With r2SCAN+rVV10, we obtain for HfPtS2Se2 (Pm) (+1.5% shear strain between [010] and [100]) a wavenumber of the lowest-lying optical phonon at the Brillouin zone centre (negative if imaginary) of 68.52 cm^-1. Calculations on SrTi2SnO6 (P4/mmm) with DFT-PBEsol yield a wavenumber of the lowest-lying optical phonon at the Brillouin zone centre (negative if imaginary) of -158.4 cm^-1. With DFT (LDA), we obtain for cadmium dichloride (CdCl₂) (R3̄m, no. 166) (+1.5% shear, axes [0001] and [11̄00]) a wavenumber of the lowest-lying optical phonon at the Brillouin zone centre (negative if imaginary) of 143.3 cm^-1. Calculations on InCu₂Sb (Pmma, no. 51) with MACE-MPA-0 (machine-learned potential) yield a wavenumber of the lowest-lying optical phonon at the Brillouin zone centre (negative if imaginary) of 31.91 cm^-1. Calculations on Al₇P₄As₂Sb (Cm, no. 8) with SevenNet-l3i5 (machine-learned potential) yield a wavenumber of the lowest-lying optical phonon at the Brillouin zone centre (negative if imaginary) of 64.06 cm^-1. Calculations on ZnMgCl₄ (Cmmm, no. 65) with DFT-PBE yield a wavenumber of the lowest-lying optical phonon at the Brillouin zone centre (negative if imaginary) of 27.00 cm^-1 and a mean electronic dielectric constant ε∞ of 3.389. Calculations on Sr2H2ClBr (P4mm) (at 4 GPa) with DFT-PBEsol yield a wavenumber of the lowest-lying optical phonon at the Brillouin zone centre (negative if imaginary) of 99.14 cm^-1, a mean electronic dielectric constant ε∞ of 4.080, a n_avg (long-wavelength limit, mean over directions) of 2.020 and a birefringence (ne − no) of 0.010. Calculations on hcp elemental magnesium (-2.4% (112̄0) biaxial strain) with MEAM (force field) yield a wavenumber of the lowest-lying optical phonon at the Brillouin zone centre (negative if imaginary) of 141.0 cm^-1. Calculations on Lu₂MgO₄ (I4/mmm, no. 139) (under 4.5 GPa pressure) with DFT (LDA) yield a wavenumber of the lowest-lying optical phonon at the Brillouin zone centre (negative if imaginary) of -141.2 cm^-1. Calculations on purple plague (gold dialuminide) (Fm3̄m, no. 225) (uniaxial strain ε = -0.5% along [111]) with EAM (force field) yield a wavenumber of the lowest-lying optical phonon at the Brillouin zone centre (negative if imaginary) of 163.0 cm^-1. With r2SCAN+D3(BJ), we obtain for zinc-blende indium monoarsenide (-2.4% (001) biaxial strain) a wavenumber of the lowest-lying optical phonon at the Brillouin zone centre (negative if imaginary) of 218.4 cm^-1. Calculations on dicesium tin hexaiodide (Cs₂SnI₆) (Fm3̄m, no. 225) (-2% (001) biaxial strain) with PET-MAD-S 1.6+D3(BJ) (machine-learned potential) yield a wavenumber of the lowest-lying optical phonon at the Brillouin zone centre (negative if imaginary) of 10.58 cm^-1. With DFT (LDA), we obtain for B₂NP (P6̄m2, no. 187) a wavenumber of the lowest-lying optical phonon at the Brillouin zone centre (negative if imaginary) of -223.1 cm^-1. Calculations on W₆CaO₁₈ (P6/mmm, no. 191) with PET-MAD-S 1.6 (machine-learned potential) yield a wavenumber of the lowest-lying optical phonon at the Brillouin zone centre (negative if imaginary) of -160.6 cm^-1. Calculations on trititanium aluminide (Ti₃Al) (P6₃/mmc, no. 194) (+2.4% shear, axes [0001] and [11̄00]) with MEAM (force field) yield a wavenumber of the lowest-lying optical phonon at the Brillouin zone centre (negative if imaginary) of 130.1 cm^-1. Calculations on La2FeAlO6 (I4/m) with MACE-MPA-0 (machine-learned potential) yield a wavenumber of the lowest-lying optical phonon at the Brillouin zone centre (negative if imaginary) of -109.8 cm^-1. With DFT-r2SCAN, we obtain for Ag₅PS₄Cl₂ (Amm2, no. 38) a wavenumber of the lowest-lying optical phonon at the Brillouin zone centre (negative if imaginary) of 21.52 cm^-1, a mean electronic dielectric constant ε∞ of 5.710 and a n_avg (long-wavelength limit, mean over directions) of 2.389. With MACE-MPA-0+D3(BJ) (machine-learned potential), we obtain for CaSrZr2O6 (Cmmm) a wavenumber of the lowest-lying optical phonon at the Brillouin zone centre (negative if imaginary) of -112.7 cm^-1. With DFT-PBEsol, we obtain for cubic caesium lead bromide (Pm3̄m, no. 221) (+4.5% shear, axes [110] and [001]) a wavenumber of the lowest-lying optical phonon at the Brillouin zone centre (negative if imaginary) of -25.57 cm^-1. With DFT-PBE, we obtain for Ca₂PI (R3̄m, no. 166) (uniaxial strain ε = -1.2% along [112̄0]) a wavenumber of the lowest-lying optical phonon at the Brillouin zone centre (negative if imaginary) of 60.83 cm^-1. With DFT-PBE, we obtain for Rb2TaCl6 (Fm-3m) a wavenumber of the lowest-lying optical phonon at the Brillouin zone centre (negative if imaginary) of 26.12 cm^-1. With DFT (LDA), we obtain for CaCdO2 (P4/mmm) (+2.4% biaxial strain in the (001) plane) a wavenumber of the lowest-lying optical phonon at the Brillouin zone centre (negative if imaginary) of 125.2 cm^-1. With GFN1-xTB (tight binding), we obtain for Co₃PdSi₄ (Pm, no. 6) a wavenumber of the lowest-lying optical phonon at the Brillouin zone centre (negative if imaginary) of 106.2 cm^-1. Calculations on Ru₃SiGe₄ (P3m1, no. 156) with PET-MAD-S 1.6 (machine-learned potential) yield a wavenumber of the lowest-lying optical phonon at the Brillouin zone centre (negative if imaginary) of 46.01 cm^-1.